DFT results

As1 Ca1 Ge1 Ru2 (space group I4mm, #107); PET-OMat-S (machine-learned potential); VRH shear modulus G: 57.17 GPa; Young's modulus (Voigt–Reuss–Hill average): 144.7 GPa; c11: 210.6 GPa; c12: 73.86 GPa; c13: 59.82 GPa; c33: 138.9 GPa
Ag1 Au5 In1 (space group Cm, #8); PET-OMAD-S (machine-learned potential); VRH shear modulus G: 23.32 GPa; Young's modulus (Voigt–Reuss–Hill average): 66.15 GPa; max. Γ phonon freq. (computed cell): 140.3 cm⁻¹; ΔH_mix relative to Ag6In (C2/m) and Au6In (C2/m): -22.51 meV per atom; Poisson's ratio (Hill): 0.418; aggregate compressional wave velocity V_P: 3.176 km s⁻¹
Ag2 Hf1 I6 (space group R-3, #148); PET-OMat-S+D3(BJ) (machine-learned potential); VRH shear modulus G: 7.94 GPa; Young's modulus (Voigt–Reuss–Hill average): 20.80 GPa; c11: 34.65 GPa; c12: 18.27 GPa; c13: 9.76 GPa; c33: 24.40 GPa
Cu3 Ir1 Mg2 (space group R-3m, #166); SevenNet-0 (machine-learned potential); VRH shear modulus G: 39.77 GPa; Young's modulus (Voigt–Reuss–Hill average): 107.5 GPa; c11: 172.0 GPa; c12: 91.78 GPa; c13: 88.05 GPa; c33: 209.9 GPa
Ag1 I4 Rb2 Tl1 (space group P2/m, #10); DFT (PBEsol); VRH shear modulus G: 5.84 GPa; Young's modulus (Voigt–Reuss–Hill average): 15.36 GPa; Poisson's ratio (Hill): 0.315; aggregate compressional wave velocity V_P: 2.068 km s⁻¹; v_t (polycrystal): 1.074 km s⁻¹
Mg4 Se3 Te1 (space group R3m, #160); PET-OMat-S (machine-learned potential); VRH shear modulus G: 14.46 GPa; Young's modulus (Voigt–Reuss–Hill average): 38.78 GPa; c11: 64.02 GPa; c12: 30.68 GPa; c13: 26.81 GPa; c33: 69.67 GPa
Cd1 Fe9 Zn2 (space group Cmmm, #65); PET-OMat-S (machine-learned potential); VRH shear modulus G: 100.2 GPa; Young's modulus (Voigt–Reuss–Hill average): 251.3 GPa; max. Γ phonon freq. (computed cell): 269.1 cm⁻¹; Poisson's ratio (Hill): 0.254; aggregate compressional wave velocity V_P: 5.822 km s⁻¹; v_t (polycrystal): 3.341 km s⁻¹
Al1 Hf2 N1 (space group Immm, #71); SevenNet-l3i5 (machine-learned potential); VRH shear modulus G: 53.33 GPa; Young's modulus (Voigt–Reuss–Hill average): 139.8 GPa; Poisson's ratio (Hill): 0.311; aggregate compressional wave velocity V_P: 4.279 km s⁻¹; v_t (polycrystal): 2.241 km s⁻¹; θ_D^el: 299.0 K
RbBiIn2Cl6 (space group R3); SevenNet-l3i5 (machine-learned potential); VRH shear modulus G: 3.39 GPa; Young's modulus (Voigt–Reuss–Hill average): 9.39 GPa; c11: 19.98 GPa; c12: 15.03 GPa; c13: 10.81 GPa; c33: 14.75 GPa
Cd1 Cu3 Te6 Zn2 (space group P3m1, #156); MACE-MPA-0 (machine-learned potential); VRH shear modulus G: 13.07 GPa; Young's modulus (Voigt–Reuss–Hill average): 35.57 GPa; c11: 61.64 GPa; c12: 34.84 GPa; c13: 29.71 GPa; c33: 72.68 GPa
Nb1 O4 P1 (space group I41/a, #88); SevenNet-0 (machine-learned potential); VRH shear modulus G: 46.37 GPa; Young's modulus (Voigt–Reuss–Hill average): 122.0 GPa; c11: 242.8 GPa; c12: 109.8 GPa; c13: 48.23 GPa; c33: 146.9 GPa
ZrPdGe2 (space group P4/nmm); DFT (PBEsol); VRH shear modulus G: 72.01 GPa; Young's modulus (Voigt–Reuss–Hill average): 182.7 GPa; c11: 206.6 GPa; c12: 112.0 GPa; c13: 91.10 GPa; c33: 188.1 GPa
Au4 La1 Pd6 Sr1 (space group Immm, #71); DFT (PBEsol); VRH shear modulus G: 54.40 GPa; Young's modulus (Voigt–Reuss–Hill average): 143.7 GPa; max. Γ phonon freq. (computed cell): 240.0 cm⁻¹; ΔH_mix relative to SrPd3Au2 (P6/mmm) and LaPd3Au2 (P6/mmm): -5.468 meV per atom; Poisson's ratio (Hill): 0.320; aggregate compressional wave velocity V_P: 4.137 km s⁻¹
Ga2 In2 P3 Sb1 (space group R3m, #160); PET-OMAD-S (machine-learned potential); VRH shear modulus G: 31.16 GPa; Young's modulus (Voigt–Reuss–Hill average): 80.13 GPa; c11: 107.9 GPa; c12: 40.39 GPa; c13: 35.40 GPa; c33: 122.7 GPa
Ca3MgSe4 (space group Pm-3m); PET-OMAD-S (machine-learned potential); VRH shear modulus G: 34.28 GPa; Young's modulus (Voigt–Reuss–Hill average): 84.84 GPa; max. Γ phonon freq. (computed cell): 216.1 cm⁻¹; ΔH_mix relative to MgSe (Fm-3m) and CaSe (Fm-3m): 36.26 meV per atom; Poisson's ratio (Hill): 0.237; aggregate compressional wave velocity V_P: 5.014 km s⁻¹
La2Hf2O7 (space group C2/m); DFT (PBEsol); VRH shear modulus G: 24.77 GPa; Young's modulus (Voigt–Reuss–Hill average): 69.03 GPa; Poisson's ratio (Hill): 0.393; aggregate compressional wave velocity V_P: 4.701 km s⁻¹; v_t (polycrystal): 1.971 km s⁻¹